Li2Ba2B15 [P4/mmm] was studied in r2SCAN, where its volume equals 10.2 Å³/atom.

SrW5Ge3 [P2_1/m] was studied in r2SCAN, where its volume equals 19.0 Å³/atom.